First-principles data

According to r2SCAN+U, Reuss's bound at 300 K, Ba4Cu2O7 (P21/c) has a Reuss bulk modulus at 300 K by r2SCAN+U of 83.1 GPa.

At the r²SCAN level, RhPb2(211) (I4/mcm) shows a work function of 4.1 eV.

According to r²SCAN, Sc4RuAl3 (Im-3m) has a bulk modulus of 100 GPa.

According to HSE06, CsTm2Cu3Se5 (Cmcm) (remark: 4f levels left out) has a computed least direct gap of 2.26 eV.

At the r²SCAN level, YCu3Te3 (R-3) shows an electronic permittivity of 11.84, a lowest optical vibration at Γ of 34 cm⁻¹, a highest vibration at Γ, with the longitudinal shift of 190 cm⁻¹ and a mean frequency of the polar vibrations of 93 cm⁻¹.

At the r²SCAN level, the (110) surface of Cu2TiAl (Fm-3m) shows a surface energy of 2.0 J/m².

According to r2SCAN+rVV10, Ag2SnTeSe2(010) (Cmc21) (remark: perhaps lowered by a distortion) has a surface energy of 0.3 J/m².

According to PBEsol, CaRh2 (Fd-3m) has a volume of 17 Å³ per atom.